crystal & symmetry & method & remark & result \\
\hline
monoclinic Rb$_3$AlO$_3$ & C2/m, #12 & r2SCAN & - & second-order elastic constant C$_{11}$ 79.6 GPa; second-order elastic constant C$_{12}$ 19.6 GPa; second-order elastic constant C$_{13}$ 48.1 GPa; second-order elastic constant C$_{22}$ 63.2 GPa; second-order elastic constant C$_{23}$ 23.5 GPa; second-order elastic constant C$_{33}$ 58.9 GPa \\
monoclinic Sc$_6$SiSe$_5$ & C2/m, #12 & r2SCAN & - & second-order elastic constant C$_{11}$ 147 GPa; second-order elastic constant C$_{12}$ 45.0 GPa; second-order elastic constant C$_{13}$ 56.9 GPa; second-order elastic constant C$_{22}$ 146 GPa; second-order elastic constant C$_{23}$ 57.8 GPa; second-order elastic constant C$_{33}$ 134 GPa \\
tetragonal HfP$_2$S$_6$ & P4$_2$/m, #84 & r2SCAN & - & second-order elastic constant C$_{11}$ 46.8 GPa; second-order elastic constant C$_{12}$ 1.9 GPa; second-order elastic constant C$_{13}$ 14.9 GPa; second-order elastic constant C$_{33}$ 98.9 GPa; second-order elastic constant C$_{44}$ 13.9 GPa; second-order elastic constant C$_{66}$ 5.6 GPa \\
tetragonal TiTaNiAu & P4mm, #99 & r2SCAN & - & second-order elastic constant C$_{11}$ 264 GPa; second-order elastic constant C$_{12}$ 161 GPa; second-order elastic constant C$_{13}$ 149 GPa; second-order elastic constant C$_{33}$ 261 GPa; second-order elastic constant C$_{44}$ 104 GPa; second-order elastic constant C$_{66}$ 110 GPa \\
Sr3AgZn & P21/m & r2SCAN & - & second-order elastic constant C$_{46}$ 0.8 GPa \\
Ca3Si2P4 & P21/c & r2SCAN & - & second-order elastic constant C$_{44}$ 54.7 GPa; second-order elastic constant C$_{55}$ 53.3 GPa; second-order elastic constant C$_{66}$ 43.0 GPa; second-order elastic constant C$_{15}$ -9.1 GPa; second-order elastic constant C$_{25}$ 9.6 GPa; second-order elastic constant C$_{35}$ -2.4 GPa \\
monoclinic ordered PdSn$_{0.5}$Si$_{0.5}$ & P2$_1$/m, #11 & r2SCAN & - & second-order elastic constant C$_{11}$ 181 GPa; second-order elastic constant C$_{12}$ 113 GPa; second-order elastic constant C$_{13}$ 98.8 GPa; second-order elastic constant C$_{22}$ 141 GPa; second-order elastic constant C$_{23}$ 106 GPa; second-order elastic constant C$_{33}$ 143 GPa \\
orthorhombic BaAl$_2$Te$_2$Se$_2$ & Cccm, #66 & r2SCAN+rVV10 & - & second-order elastic constant C$_{11}$ 75.8 GPa; second-order elastic constant C$_{12}$ 18.3 GPa; second-order elastic constant C$_{13}$ 14.2 GPa; second-order elastic constant C$_{22}$ 43.1 GPa; second-order elastic constant C$_{23}$ 15.0 GPa; second-order elastic constant C$_{33}$ 46.0 GPa \\
La5SbTe4 & I4/mmm & r2SCAN+rVV10 & - & second-order elastic constant C$_{11}$ 98.0 GPa; second-order elastic constant C$_{12}$ 69.2 GPa; second-order elastic constant C$_{13}$ 14.9 GPa; second-order elastic constant C$_{33}$ 148 GPa; second-order elastic constant C$_{44}$ 13.1 GPa; second-order elastic constant C$_{66}$ 70.1 GPa \\
monoclinic C$_{10}$H$_{10}$Cd$_2$N$_4$O$_{10}$ & P2$_1$/c, #14 & r2SCAN+rVV10 & - & second-order elastic constant C$_{11}$ 67.8 GPa; second-order elastic constant C$_{12}$ 18.9 GPa; second-order elastic constant C$_{13}$ 37.2 GPa; second-order elastic constant C$_{22}$ 31.1 GPa; second-order elastic constant C$_{23}$ 18.2 GPa; second-order elastic constant C$_{33}$ 71.8 GPa \\
orthorhombic BaEuMgSb$_2$ & Cmc2$_1$, #36 & r2SCAN+rVV10 & - & second-order elastic constant C$_{11}$ 81.2 GPa; second-order elastic constant C$_{12}$ 31.6 GPa; second-order elastic constant C$_{13}$ 24.4 GPa; second-order elastic constant C$_{22}$ 67.2 GPa; second-order elastic constant C$_{23}$ 17.0 GPa; second-order elastic constant C$_{33}$ 45.3 GPa \\
Pd2Zn3Al & C2/c & r2SCAN & - & second-order elastic constant C$_{46}$ -3.1 GPa \\
PdCu2 & C2/m & r2SCAN & - & second-order elastic constant C$_{11}$ 243 GPa; second-order elastic constant C$_{12}$ 155 GPa; second-order elastic constant C$_{13}$ 112 GPa; second-order elastic constant C$_{22}$ 218 GPa; second-order elastic constant C$_{23}$ 138 GPa; second-order elastic constant C$_{33}$ 258 GPa \\
AgS2O6F2 & P21/c & r2SCAN & - & second-order elastic constant C$_{46}$ -1.7 GPa \\
In2S3 & R-3 & r2SCAN & - & second-order elastic constant C$_{11}$ 116 GPa; second-order elastic constant C$_{12}$ 49.3 GPa; second-order elastic constant C$_{13}$ 33.2 GPa; second-order elastic constant C$_{33}$ 92.3 GPa; second-order elastic constant C$_{44}$ 18.2 GPa; second-order elastic constant C$_{14}$ -1.5 GPa \\
Pd2Ge & P4/nmm & r2SCAN & - & second-order elastic constant C$_{11}$ 193 GPa; second-order elastic constant C$_{12}$ 143 GPa; second-order elastic constant C$_{13}$ 121 GPa; second-order elastic constant C$_{33}$ 295 GPa; second-order elastic constant C$_{44}$ 33.4 GPa; second-order elastic constant C$_{66}$ 70.2 GPa \\
orthorhombic SrCuScTe$_2$Se & Cmcm, #63 & r2SCAN+rVV10 & - & second-order elastic constant C$_{11}$ 105 GPa; second-order elastic constant C$_{12}$ 34.0 GPa; second-order elastic constant C$_{13}$ 25.7 GPa; second-order elastic constant C$_{22}$ 81.8 GPa; second-order elastic constant C$_{23}$ 33.6 GPa; second-order elastic constant C$_{33}$ 106 GPa \\
tetragonal CrRu$_4$Ga$_3$ & I4/mmm, #139 & r2SCAN & - & second-order elastic constant C$_{11}$ 370 GPa; second-order elastic constant C$_{12}$ 122 GPa; second-order elastic constant C$_{13}$ 169 GPa; second-order elastic constant C$_{33}$ 331 GPa; second-order elastic constant C$_{44}$ 126 GPa; second-order elastic constant C$_{66}$ 86.4 GPa \\
Ti2N2S & P63/mmc & r2SCAN & - & second-order elastic constant C$_{11}$ 283 GPa; second-order elastic constant C$_{12}$ 161 GPa; second-order elastic constant C$_{13}$ 117 GPa; second-order elastic constant C$_{33}$ 287 GPa; second-order elastic constant C$_{44}$ 73.5 GPa \\
monoclinic Y$_4$Fe$_4$Al & C2/m, #12 & r2SCAN & - & second-order elastic constant C$_{11}$ 101 GPa; second-order elastic constant C$_{12}$ 49.5 GPa; second-order elastic constant C$_{13}$ 47.7 GPa; second-order elastic constant C$_{22}$ 103 GPa; second-order elastic constant C$_{23}$ 60.4 GPa; second-order elastic constant C$_{33}$ 90.1 GPa \\
triclinic K$_2$B$_4$O$_5$(OH)$_4$·H$_2$O & P$\bar{1}$, #2 & r2SCAN & - & second-order elastic constant C$_{44}$ 15.2 GPa; second-order elastic constant C$_{55}$ 12.1 GPa; second-order elastic constant C$_{66}$ 13.6 GPa; second-order elastic constant C$_{14}$ -1.6 GPa; second-order elastic constant C$_{15}$ -4.3 GPa; second-order elastic constant C$_{16}$ 1.0 GPa \\
tetragonal Ag$_2$ZnSn & P4/mmm, #123 & r2SCAN & elastically unstable & second-order elastic constant C$_{11}$ 123 GPa; second-order elastic constant C$_{12}$ 43.6 GPa; second-order elastic constant C$_{13}$ 67.1 GPa; second-order elastic constant C$_{33}$ 85.6 GPa; second-order elastic constant C$_{44}$ -11.2 GPa; second-order elastic constant C$_{66}$ 24.5 GPa \\
rhombohedral FeSO$_3$ & R$\bar{3}$, #148 & r2SCAN+U & - & second-order elastic constant C$_{15}$ 4.3 GPa \\
Pt2AgB2 & I4/mmm & r2SCAN & - & second-order elastic constant C$_{11}$ 231 GPa; second-order elastic constant C$_{12}$ 123 GPa; second-order elastic constant C$_{13}$ 144 GPa; second-order elastic constant C$_{33}$ 192 GPa; second-order elastic constant C$_{44}$ 77.5 GPa; second-order elastic constant C$_{66}$ 67.2 GPa \\